formula; space group; case; method; vacuum work function [eV]
GeLa2Ni2Si (10-10) surface; P-6m2; terminated by a half-occupied layer of La, with NiSi beneath; r²SCAN; 2.0
double perovskite Ba2CaO6Os (1 1 1) surface; -; terminated by a half-occupied layer of Ca, with Ba beneath; r²SCAN; 1.9
MgRu2Sc3 (1 0 0) surface; P4/mmm; MgRu2-terminated, with 3 Sc beneath; r²SCAN; 3.9
Ni4SbSn3 (0 0 1) surface; Pmm2; Sn-terminated, with 2 Ni and Sn beneath; r²SCAN; 4.4